When CuAgMnSbS4 [I-4] is calculated with DFT (r2SCAN), the density ρ is 4.438 g/cm³, the mean nearest-neighbour distance is 2.365 Å, the a is 5.685 Å, the lattice parameter c is 11.03 Å, the mean Cu–neighbor distance (4 nearest neighbors) is 2.287 Å and the mean Ag–neighbor distance (4 nearest neighbors) is 2.543 Å. We ran hybrid DFT (HSE06) on the molybdenum oxide MoO$_{3}$ [P4/ncc, #130] and found that its density ρ is 4.257 g/cm³, its mean nearest-neighbour distance is 1.776 Å, its a is 5.135 Å, its lattice parameter c is 8.519 Å and its mean Mo–neighbor distance (5 nearest neighbors) is 1.839 Å. Measurements on MoO3 (molybdite, Pnma) find a density of 4.71 g/cm³ (299 K, X-ray density). When BeHg2ZnTe4 [Pmm2] is calculated with DFT (r2SCAN), the density ρ is 6.787 g/cm³, the mean nearest-neighbour distance is 2.608 Å, the a is 4.373 Å, the unit cell dimension b is 8.741 Å, the lattice parameter c is 6.310 Å and the mean distance d$_{avg}$ of the 4 nearest atoms from the Be site is 2.504 Å. We ran DFT (r2SCAN) on TiRu$_{2}$In intermetallic [Fm$\bar{3}$m, #225] and found that its density ρ is 9.833 g/cm³, its mean nearest-neighbour distance is 2.715 Å, its a is 6.270 Å and its mean distance d$_{avg}$ of the 8 nearest atoms from the Ti site is 2.715 Å. When ordered InSb$_{0.25}$P$_{0.75}$ [P$\bar{4}$3m, #215] is calculated with DFT (r2SCAN), the density ρ is 5.006 g/cm³, the mean nearest-neighbour distance is 2.610 Å, the a is 6.069 Å, the mean P–neighbor distance (4 nearest neighbors) is 2.590 Å and the mean Sb–neighbor distance (4 nearest neighbors) is 2.751 Å. We ran DFT (r2SCAN) on Cd2STe [R-3m] and found that its density ρ is 6.636 g/cm³, its mean nearest-neighbour distance is 2.860 Å, its a is 4.070 Å, its lattice parameter c is 40.24 Å and its mean distance d$_{avg}$ of the 6 nearest atoms from the Cd site is 2.890 Å. When CdTlGaSe$_{2}$Te$_{2}$ [C2, #5] is calculated with DFT (r2SCAN), the density ρ is 5.916 g/cm³, the mean nearest-neighbour distance is 2.561 Å, the a is 8.623 Å, the unit cell dimension b is 11.50 Å, the lattice parameter c is 6.199 Å and the lattice angle β of the conventional cell is 133.1 deg. We ran DFT (r2SCAN) on cubic perovskite LiTaO$_{3}$ and found that its density ρ is 6.453 g/cm³, its mean nearest-neighbour distance is 2.128 Å, its a is 3.930 Å and its mean distance d$_{avg}$ of the 12 nearest atoms from the Li site is 2.779 Å. As measured, LiTaO3 (R3c) has a density of 7450 kg/m³, or 7.45 g/cm³ (single crystal, trigonal 3m).